Simulation summary

With PBEsol, we obtain for Hf2SiGeO8 (space group P-4m2) (remark: doubtful: it includes the strain energy of another functional's geometry) an E_mix (ref. HfSiO4 and HfGeO4, both F-43m) of 2.510 meV per atom.
With PBE, we obtain for Hf4SiGe3O16 (space group P-43m) an E_mix (ref. HfSiO4 and HfGeO4, both F-43m) of 1.567 meV per atom.